{"formula": "wurtzite GaN", "sg": "P63mc", "case": "F on N's site next to Li on Ga's site, charge +1, spin 1/2, about Cs symmetry, nucleus: Ga with 4 N at 1.94 to 1.95 Å, 4.39 Å from the atom with the most spin, mean of 2 alike", "xc": "r2SCAN on HSE06 geometries", "remark": "the isotropic part lacks core polarization; in a test radical the isotropic part was over 25% off the all-electron value", "gallium-69 contact hyperfine constant [MHz]": -11.9, "⁶⁹Ga anisotropic hyperfine parameter b (A∥ = a + 2b) [MHz]": 0.99}